Computed values

With DFT-r2SCAN, we obtain for Cu4FeLa4BaO13 (P4/m) a density of states within about 0.4 eV of the Fermi level of 0.155 states/eV per atom, a spin polarisation near the Fermi level of -3.92 % and a largest spin moment on one atom of 3.804 μB.

With DFT (LDA), we obtain for a neutral Ag vacancy defect (Vac(Ag)) (site 2 of 4) in Al3Ag8 (C2/m) (Al-rich environment, 33 atoms per supercell) (remark: doubtful: it includes the strain energy of another functional's geometry) a defect formation energy of 0.94 eV.

With rVV10, we obtain for Ga3In5TeSe7 (Pm) a shear modulus (Hill average) of 13.10 GPa, a Young's modulus (Hill average) of 33.95 GPa and a Poisson's ratio (Hill average) of 0.296.

Calculations on In2CoSc3 (110) (P4/mmm) (6.7 Å thick layer) with DFT-r2SCAN yield a density of states within about 0.2 eV of the Fermi level of 0.691 states/eV per atom, a spin polarisation near the Fermi level of 9.79 % and a largest spin moment on one atom of 1.609 μB.

Calculations on Al3In2P3Sb2 (11-20) (R3m) (4.2 Å thick layer) with HISS yield an electron affinity of 3.55 eV.

Calculations on a neutral interstitial Kr atom (Kr(i)) in MnSrTeO6 (P312) (27-atom cell, chemical potentials of the pure elements) with r²SCAN+rVV10 yield a defect formation energy of 4.58 eV.

Calculations on the (10-10) surface of TiCu3 (P63/mmc) (9.2 Å film) with DFT-r2SCAN yield a surface energy of 1.64 J/m².

Calculations on a neutral Te vacancy defect (Vac(Te)) (next to 2 Ba and 4 Sr) in ordered Ba0.5Sr0.5Te (P4/mmm) (32 atoms per supercell) with DFT-r2SCAN yield a net spin moment of the cell of 0.003 μB and a largest spin moment on one atom of 0.000 μB.